Q: What does rev-vdW-DF2 give for the reaction SiH2I2* → SiH2I* + I* on Si-terminated IrSi(011) (axes b < a < c) precovered with 8.3 I per nm² (1.57 nm² cell) (remark: not checked against measurements; the layer rearranges into a higher form than its reference, and a lower one may exist; an adsorbed state may be short-lived)?
A: The energy change of the surface reaction, each species adsorbed on its own is 0.99 eV.

Task: estimate the RPBE//rev-vdW-DF2 result for the decomposition of surface-bound CCHCHCC to surface-bound CHCC and CHC on silicon-terminated Mo5Si3(110) (remark: not checked against measurements).
Answer: energy change of the surface reaction, each species adsorbed on its own 0.68 eV

Q: What does r2SCAN+rVV10 give for the reaction Si-O + H2 → Si-H + H-O of one molecule with one Si-O bond in amorphous Si40O70 (SiOₓ, x = 1.75) (at one 1.61 Å bond picked as typical, with the attacked Si bonded to 4 O, and the leaving O to 2 Si at an angle of 123° to the bond) (remark: this method missed its lab check on reaction energies; the glass is a bond-switching model)?
A: The energy change on reaction, starting from the free gas and the gas-free glass (negative when favoured) is 1.96 eV.

Task: estimate the rev-vdW-DF2 result for the reaction Al(C2H5)3Br* + ZrBr3* → Al(C2H5)2Br* + Zr(C2H5)Br3* on Al-terminated D023-ZrAl3(110) (remark: this method puts whole depositions too far uphill).
Answer: energy change of the surface reaction, each species adsorbed on its own -1.08 eV

Task: estimate the optB88-vdW//rev-vdW-DF2 result for CoH(PF3)4* → Co(PF3)4* + H* on Co/Si-terminated CoSi2(110) (remark: this method puts whole depositions too far uphill).
Answer: energy change of the surface reaction, each species adsorbed on its own 0.31 eV

Q: What does r2SCAN+rVV10//rev-vdW-DF2 give for the reaction HfCpCl3* → Hf(cyclo[CCHCHCHCH])Cl3* + H* on Hf/N-terminated HfN(100) (remark: this method puts whole depositions too far uphill)?
A: The energy change of the surface reaction, each species adsorbed on its own is -0.95 eV.

Q: What does optB88-vdW//rev-vdW-DF2 give for the dissociation of adsorbed N2O into adsorbed N2 and O on Rh(111) with 1.9 preadsorbed Cp ligands per nm² (1.57 nm² cell) (remark: not checked against measurements)?
A: The energy change of the surface reaction, each species adsorbed on its own is -2.40 eV.

Task: estimate the optB88-vdW//rev-vdW-DF2 result for the reaction Ti(CH3)Cl3* + H* → Ti(CH3)Cl2* + HCl* on the Si/Ti-terminated Ti5Si3(0001) surface (remark: this method puts whole depositions too far uphill; the program warned about an electronic state).
Answer: energy change of the surface reaction, each species adsorbed on its own 1.84 eV